Simulation summary

Crystal & Space group & Method & Result \\
\hline
HgZn5Te6 & Pm & PET-OMat-S (machine-learned potential) & shear modulus (Hill average) 18.68 GPa; Young's modulus (Hill average) 48.60 GPa; Poisson's ratio (Hill average) 0.301; longitudinal speed of sound in a polycrystal 3.354 km/s; transverse speed of sound in a polycrystal 1.790 km/s; elastic Debye temperature 190.1 K \\
ordered MoSe0.25S1.75 & Cm & MACE-MPA-0+D3(BJ) (machine-learned potential) & shear modulus (Hill average) 43.75 GPa; Young's modulus (Hill average) 111.4 GPa; Poisson's ratio (Hill average) 0.273 \\
TaNbTi2Al12 & Pmmm & PET-OMat-S (machine-learned potential) & shear modulus (Hill average) 86.39 GPa; Young's modulus (Hill average) 206.5 GPa; Poisson's ratio (Hill average) 0.195; longitudinal speed of sound in a polycrystal 7.102 km/s; transverse speed of sound in a polycrystal 4.370 km/s; elastic Debye temperature 570.8 K \\
La2F3Br3 & P-6 & PBEsol & shear modulus (Hill average) 13.94 GPa; Young's modulus (Hill average) 38.63 GPa; elastic constant C11 80.01 GPa; elastic constant C12 37.38 GPa; elastic constant C13 43.33 GPa \\